Crystal; Case; Functional; Highest ν_harm [1/cm]
[CrF₂(H₂O)₄]+ in aqueous media; octahedral, S = 3/2; B3LYP-D4/C-PCM with no outer waters; 3794
monoanion [SbF(OH)₃]⁻ in water solution; SS-4 geometry, singlet spin state; B3LYP-D4/C-PCM with no outer waters; 3770
dication [Ti(H₃SiO₄)(OH)(H₂O)₄]²⁺ in water; "octahedral, singlet, ligand bound by 1 O, protonated at O ×3; ligand, in any protonation state: silicate"; B3LYP-D4/C-PCM with no outer waters; 3812
dication [Ni(NH₂OH)₃(H₂O)₃]²⁺ in water; "octahedral, triplet, ligand bound by 3 amine N, protonated at O on N ×3; ligand, in any protonation state: hydroxylamine"; B3LYP-D4/C-PCM with no outer waters; 3823